At the r²SCAN+U level, hexagonal potassium hexafluorochromate(IV) (K2CrF6) (P63mc, #186) shows an avg. Bader charge (K) of 0.91 e, an avg. Bader charge (Cr) of 2.31 e and an avg. Bader charge (F) of -0.69 e.
According to r²SCAN+U, triclinic B2 Co1 Mn1 O5 (P-1, #2) has an average volume per atom of 10 Å³/atom.